formula  symmetry  system  theory  remark  result
surface reaction C$_6$H$_6$(ads) → cyclo[CCHCHCHCHCH](ads) + H(ads) on Ru(10-11)  -  -  optB88-vdW//rev-vdW-DF2  the same calculation in rev-vdW-DF2 missed its lab check  intrinsic activation energy of the surface step, from the adsorbed reactant 0.61 eV; apparent activation energy relative to the gas-phase reactant -1.78 eV
t-ZrO$_2$  -  Ag$_{\mathrm{i}}$ defect  DD-RSH-CAM  -  d$_{NN}$(Ag–O) at q = +4 2.06 Å; d$_{NN}$(Ag–O) at q = +3 1.95 Å; d$_{NN}$(Ag–O) at q = +1 2.26 Å; d$_{NN}$(Ag–O) at q = -1 2.29 Å
amorphous InGaZnO4 (cooled at 270 K/ps)  -  O atom (bonded to 3 Ga; 3.75 Å from the defect) at interstitial H (charge -1; as a hydroxyl; nearest metals In at 2.5 Å, In at 2.5 Å, In at 2.8 Å, Zn at 2.8 Å and In at 3.0 Å)  r²SCAN  such values missed their lab check; a learned potential made the glass; metals trap two of the electrons, and in HSE06 such forms are almost never as stable as charge +1  ¹⁷O NMR quadrupolar coupling parameter C_Q 6.47 MHz; asymmetry parameter η of the electric field gradient tensor 0.39
CCHCHC(ads) → CCHCC(ads) + H(ads) on the W(110) surface  -  -  harmonic transition-state theory on r2SCAN+rVV10//rev-vdW-DF2  the same calculation in rev-vdW-DF2 missed its lab check on barriers  log10 of the forward rate constant in s⁻¹ at 200 °C 3.1; log10 of the forward rate constant in s⁻¹ at 300 °C 4.8; log10 of the forward rate constant in s⁻¹ at 400 °C 6.0; log10 of the reverse rate constant in s⁻¹ at 300 °C, per site at unit coverages 2.8
gaseous Hf(SiH3)(OMe)3  -  name: trimethoxo(silyl)hafnium  r2SCAN-D4//ωB97X-D3(BJ)  not checked against measurements; the ion is at best metastable  vertical detachment energy (VDE) of the anion 1.01 eV
the gas-phase reaction SiF4 → SiF3 + F  -  -  a collision-limit estimate on r2SCAN-D4//PBE0-D3(BJ)  not checked against measurements  log₁₀ of the upper-bound high-pressure-limit rate coefficient in s⁻¹ at 200 °C -55.0; log₁₀ of the upper-bound high-pressure-limit rate coefficient in s⁻¹ at 300 °C -42.3; log₁₀ of the upper-bound high-pressure-limit rate coefficient in s⁻¹ at 400 °C -33.3
amorphous oxide with a metal composition of In:Ga:Zn = 3:1:1  -  O atom (bonded to 3 In; 3.77 Å from the defect) at interstitial H (charge +1; as a hydroxyl; nearest metals In at 2.5 Å, In at 2.8 Å, In at 2.9 Å, In at 3.1 Å and In at 3.1 Å)  r²SCAN  not checked against measurements; a learned potential made the glass; without the cell's charged background, about 0.2 eV higher per unit of positive charge; with the core hole its sign may differ  initial-state O 1s binding energy relative to the average for oxygen in the defect-free film -0.42 eV; defect-induced initial-state shift in the O 1s binding energy of the same atom 0.25 eV
SiCl$_2$CH$_3$* dissociation into CH$_3$* and SiCl$_2$* on Mo(110)  -  -  rev-vdW-DF2  not checked against measurements  ΔE$_{rxn}$ (species adsorbed separately) 0.00 eV
monoclinic HfO$_2$  #14  N$_{\mathrm{O}}$-N$_{\mathrm{O}}$ associate, charge +3, at a 3-fold site of O, C1 symmetry, atom: one of the defect's two N, with 1 N and 3 Hf as neighbours  r²SCAN  -  largest eigenvalue of the on-site force-constant matrix (all other atoms held fixed) 92.0 eV/Å²; self-force constant along the middle principal axis with the rest of the lattice frozen 10.0 eV/Å²; smallest eigenvalue of the on-site force-constant matrix with all other atoms held fixed 5.00 eV/Å²
cubic BAs  -  Si$_{\mathrm{As}}$ defect, lowest-energy configuration for each charge state  r²SCAN  not checked against measurements  defect relaxation volume in charge state -1 at E$_F$ = E$_{VBM}$ -2.1 Å³; charge-state -1 relaxation volume, Fermi level pinned to the conduction band edge -1.0 Å³; strain derivative of the defect formation energy, dE_f/dε, for biaxial tension in the (001) plane, q = -1, E$_F$ at the VBM 29 meV/%; strain coefficient of the formation energy for uniaxial stress along [110], tension positive, charge state q = -1, E$_F$ = VBM 14 meV/%
aqueous conversion of [Hf(HO2)(OH)3(H2O)2] (distorted pentagonal bipyramidal, singlet, ligand bound by 1 O and 1 OH, protonated at coordinated O) to [Hf(HO2)(OH)3(H2O)] (octahedral, singlet, ligand bound by 1 O and 1 OH, protonated at coordinated O)  -  balanced by liquid water; ligand, in any protonation state: peroxide  ωB97M-V/SMD//B3LYP-D4 with no outer waters  not checked against measurements  standard Gibbs free energy change at 25 °C 2.3 kJ/mol
germanium (space group Fd-3m) substitutionally doped with arsenic to 6.8×10²⁰ atoms/cm³ (1.56 atomic percent)  -  regularly spaced neutral dopants, constrained to the pristine r2SCAN cell, no SO coupling, CBM assigned to the L point  TASK on r2SCAN geometries  not checked against measurements  Γ-valley offset from the conduction band edge in the undoped material -0.077 eV; doping shift ΔE$_Γ$ − ΔE$_c$ of the CB valley at Γ relative to the band edge -0.022 eV; height of the valley at 0.81 of the Γ-to-X distance above the bottom of the conduction band in the pure host 0.439 eV; Δ(E$_{valley}$ − E$_c$), doped minus undoped, for the CB valley at 0.81 of Γ→X -0.014 eV
gas-phase dissociative electron attachment e⁻ + nPrNH2 → NH2CH2CH2 + CH3⁻  -  parent molecule: propylamine  PBE0-D3(BJ)//ωB97X-D3(BJ)  not checked against measurements  thermodynamic threshold (T = 0 K) 3.76 eV
an isolated pair of neutral Cs and W atoms  -  lowest electronic state found, spin-unrestricted  scalar-relativistic r2SCAN  -  ⟨S²⟩ value at R = 0.4 Å 0.75; ⟨S²⟩ value at R = 0.45 Å 0.75; ⟨S²⟩ value at R = 0.5 Å 0.75; ⟨S²⟩ value at R = 0.6 Å 0.75; ⟨S²⟩ value at R = 0.7 Å 3.76; ⟨S²⟩ value at R = 0.8 Å 0.76
dissociation of [Mo(OH)$_2$(H$_2$O)$_4$]⁺ into [Mo(OH)$_3$(H$_2$O)$_3$] and H⁺ in aqueous solution  -  -  r2SCAN-D4/SMD//B3LYP-D4 with 12 explicit outer waters  the same calculation in ωB97M-V/SMD missed its lab check; the method's mean absolute error on like measurements is 2.6 log units  dissociation constant (pKa, 25 °C) 7.4
Si-N bond breaking by H2O (aqueous, Si3N4 cluster model Si(NHSiH$_3$)$_2$F-NHSiH$_3$)  -  3 additional explicit water molecules, pure water, associative mechanism  ωB97M-V/SMD//B3LYP-D4  this method missed its lab check  electronic energy of the pre-reaction complex with respect to the separated reactants -26.5 kJ/mol; E$_{el}$(TS1, Si-O formation) − E$_{el}$(separated reactants) -3.1 kJ/mol; electronic energy ΔE of the first intermediate (an adduct) with the separated reactants as zero -24.9 kJ/mol; electronic energy of the transition state involving 3 hydrogen transfers (TS2) referenced to the infinitely separated reactants 14.1 kJ/mol; electronic energy of the adduct intermediate IM2 with respect to the separated reactants -55.4 kJ/mol; electronic energy of the third saddle point (Si-N breaking) relative to the separated-reactant limit -40.6 kJ/mol
α-quartz SiO2  P3221  Se on O's site, charge +1, spin 1/2, about C1 symmetry  DD-PBE0 on HSE06 geometries  -  total oxygen spin population 0.16 electrons; total selenium spin population 0.85 electrons; total silicon spin population 0.00 electrons
gas-phase reaction SnMe3(dmp) → SnMe3 + dmp  -  dmp: 3-dimethylaminopropyl  PBE0-D3(BJ)  -  initial-state Sn-C bond length for the ligand that is lost 2.164 Å; initial-state Sn-N bond length for the ligand that is lost 3.173 Å; cumulative Wiberg-Mayer bond order of the leaving ligand to the remaining fragment 0.89; relaxed force constant of the cleaved bond, before cleavage 202 N/m; Bader charge of the leaving ligand in the reactant -0.38 e; non-ZPE-corrected dissociation energy to fragments in their unrelaxed geometries 332 kJ/mol
vacant Ga site near the interface of an amorphous HfO$_2$ overlayer on amorphous InGa$_3$Zn$_2$O$_8$  -  3.0 Å into the a-InGa$_3$Zn$_2$O$_8$ from interface 1  r²SCAN  one site in one model; one charge is only metastable; the glass itself may hold the carrier; the defect moves or rebonds away from this site; includes a wider rearrangement of the stack; the same calculation in HSE06 missed its lab check  ε(+1/0) − E$_{VBM}$, a-InGa$_3$Zn$_2$O$_8$ -0.26 eV
amorphous Si$_3$N$_4$ with 4.3×10¹⁴ cm⁻² NH$_2$ and 4.3×10¹⁴ cm⁻² NH  -  reaction N-H* + MoCl5 → N-MoCl4* + HCl at a full inhibitor layer of trichloro(propyl)silane (bound by Si(nPr)Cl3 + H* → SiC3H7Cl2* + HCl; 2.6 per nm²), cell footprint 1.16 nm², gas pressure set to 10 Pa  transition-state theory on optB88-vdW//r2SCAN+rVV10  not checked against measurements; from a constrained structure, not a true saddle; its edge-sharing tetrahedra may be unusually reactive; one patch of a glass that a learned potential made; the slab has a lower form; with estimated vibrations  E$_a$(from adsorbed state, 400 °C) in the Arrhenius rate law 1.98 eV; log10 of the first-order rate constant for reaction of the adsorbed species, in s⁻¹, at 400 °C -4.1; log k$_b$ (base 10, backward reaction, s⁻¹) at 400 °C 11.9; log10 of the fraction of impinging molecules that react at 400 °C -14.6
periodic stack of TiO$_2$ and SiO$_2$ (110) layers sharing one rutile lattice  -  1 and 1 cation planes in turn, stress-free, space group Pmm2, the ideal rutile cell's axes a ≤ b  r2SCAN+rVV10  not checked against measurements; undoped rutile TiO2 comes out much too soft  avg. Ti polar shift ∥ a 0.000 Å; mean polar off-centring of titanium along the b axis 0.000 Å; mean polar displacement Δ_Ti along c 0.047 Å
HF$_2$⁻-induced splitting of AlF$_2$(H$_2$O)-OAl(OH)$_2$(H$_2$O) (Al$_2$O$_3$ model cluster) at its Al–O bond under aqueous conditions  -  3 additional explicit waters, etchant concentration 1 mol/L, via initial coordination of the entering group to the metal  ωB97M-V/SMD//B3LYP-D4  this method missed its lab check; includes the metal's uptake of water; the metal may hold too few waters; forms with a further bridge, which can be much lower, were left out  electronic energy of the post-reactive complex measured from the reactants at infinite separation -136.4 kJ/mol
initially bare Cu(111), after adsorbing 1.5 Cl per nm²  -  reaction 1/2 Cl2(g) → Cl(surface), 0.66 nm² cell  rev-vdW-DF2//r2SCAN+rVV10  r2SCAN+rVV10 missed its lab check  avg. reaction energy, zero to current coverage -1.91 eV
ceria (CeO$_2$)  -  Nb$_{\mathrm{Ce}}$ defect, chemical potentials referenced to the elemental phases  HSE06  a hybrid suits this metal reservoir poorly; not checked against measurements  formation energy ΔE$_f$ with the Fermi level at the center of the bandgap 2.12 eV; stable charge state q at midgap E$_F$ 1 e; energy of formation for net charge +1 with the electron chemical potential at the VBM 0.30 eV